First-principles data

Crystal & Space group & Case & Theory & Remark & Result & experiment \\
\hline
WCrB & Immm & (100) surface, 7.6 Å film & r2SCAN & - & work function φ 4.5 eV & - \\
CrIrNi & #11 & (010) surface, 8.3 Å film & PET-OMat-S (machine-learned potential) & - & surface energy 2.4 J m-2 & - \\
ZrNb5Mo10 & #74 & middle pair & r2SCAN+D3(BJ)-ATM & - & DOS within ~0.4 eV of E_F 0.604 states/eV per atom; E(pair) − E(isolated defects) 0.007 eV & - \\
ZrTi4Ir & #12 & - & r2SCAN & - & calculated E_g 0.0 eV & - \\
gamma-molybdenum monocarbide & #187 & Ca on the Mo site, 1 in 18 & PBEsol & - & substitution energy E_sub 5.2 eV & - \\
AuTlBr4 & #12 & two-dimensional crystal, 2 layers & rVV10 & - & cleavage energy E_cl 0.3 J m-2 & - \\
In2Te3 & - & sheet & TASK & - & electron affinity χ 4.1 eV & - \\
YIrSi & #62 & (010) surface, 8.4 Å film & HSE06 & - & calculated E_g 0.0 eV & bulk YIrSi (Pnma): band gap = 0 eV (a metal, no gap) \\
NaLiTeF6 & #149 & - & PBEsol & doubtful: the cell and its end members may not have kept one structure & ΔH_mix relative to Li2TeF6 (P312) and Na2TeF6 (P312) 28.91 meV/atom & - \\
YSc5N6 & #10 & - & r2SCAN & doubtful: it includes the strain energy of another functional's geometry & ΔH_f -2.1 eV atom⁻¹ & - \\
VWPd4 & #123 & (110) surface, 3.9 Å film & PET-OMAD-S (machine-learned potential) & - & surface energy 2.2 J m-2 & - \\
ordered Sn0.25Ge0.5Si0.25Se2 & #81 & - & HSE06 & - & calculated width of the largest electronic gap close to E_F 2.692 eV; calculated electronic gap between occupied and empty levels 2.692 eV & - \\
Mo3SnS7Te & #156 & - & rVV10 & - & DOS within ~0.4 eV of E_F 0.119 states/eV per atom & - \\
Li2ZnSiSeSTe2 & P1 & - & r2SCAN & - & VRH shear modulus G 17.77 GPa; E_Hill 46.16 GPa; ω_max(Γ) of the simulation cell 474.5 cm^-1; ΔH_mix relative to Li2ZnSiSe2Te2 (C2) and Li2ZnSiS2Te2 (C2) 1.483 meV/atom; Hill-averaged Poisson ratio 0.298; longitudinal acoustic velocity (polycrystalline average) 3.922 km/s & - \\
ordered Cd0.25Hg0.25Zn0.5Te & #8 & - & mBEEF & - & calculated E_g (direct) 0.684 eV & - \\
Y2Sc2Cu4O4Te3Se & #107 & - & SevenNet-0 (machine-learned potential) & - & ΔH_f -1.8 eV atom⁻¹ & - \\
YZr2Ga & #63 & (001) surface, 8.3 Å film & PET-OMAD-S (machine-learned potential) & - & surface energy 1.4 J m-2 & - \\
La6CN2 & P-1 & - & OFR2 & - & calculated E_g 0.0 eV & - \\
Co2Al & Cmmm & - & PBEsol & - & DOS within ~0.2 eV of E_F 0.977 states/eV per atom; electron spin polarization in an energy window around E_F -45.16 %; highest spin moment of any atom 1.696 μB & - \\
HfTi2Al4 & #139 & (101) surface, 4.1 Å film & PBEsol & - & work function φ 4.4 eV & - \\
FePd3Cu & #63 & (100) surface, 7.8 Å film & r2SCAN & - & work function φ 4.7 eV & - \\
LuScS2Br2 & - & Te on the Br site (next to 2 Lu) in a sheet, 1 in 12 & PBEsol & - & substitution energy E_sub 3.0 eV & - \\
Ca2AlGeAs & #11 & (010) surface, 16.9 Å film & PBEsol & - & VBM depth below vacuum 3.7 eV & - \\
orthorhombic cadmium orthostannate & - & - & ωB97X & - & calculated width of the largest electronic gap close to E_F 6.948 eV; calculated electronic gap between occupied and empty levels 6.948 eV & - \\
TaNb2Co9 & #166 & (0001) surface, 6.2 Å film & PBEsol & - & surface energy 2.9 J m-2 & - \\
Ag3CuAl2 & P3m1 & Si substituting for Al (site 2 of 2), 1 in 8 & PBEsol & - & DOS within ~0.4 eV of E_F 0.315 states/eV per atom & - \\
CsPbTlBr6 & #149 & (11-20) surface, 3.8 Å film & PBEsol & - & electron affinity χ 4.5 eV & - \\
Au3Cu & #59 & (001) surface, 9.8 Å film & HSE06 & - & work function φ 5.0 eV & - \\
Ca3Bi2Sb & P63/mcm & - & MACE-MPA-0 (machine-learned potential) & - & VRH shear modulus G 20.23 GPa; E_Hill 51.25 GPa; C11 59.42 GPa; C12 26.49 GPa; C13 11.32 GPa; C33 120.2 GPa & - \\
Sr2Zn4AlGe3 & #115 & neutral Ge vacancy (4-fold site), 30-atom cell, from the pure elements & r2SCAN+SOC & doubtful: it includes the strain energy of another functional's geometry & formation enthalpy 1.2 eV & - \\
MgBe2Zn2S5 & #160 & (11-20) surface, 7.3 Å film & N12-SX & - & electron affinity χ 2.5 eV & - \\
Nb4W5 & #139 & (100) surface, 19.2 Å film & r2SCAN & - & nearest-neighbor distance averaged over all atoms 2.723 Å; film thickness t from the outermost nuclear positions 17.58 Å; minimum interatomic distance 2.538 Å & - \\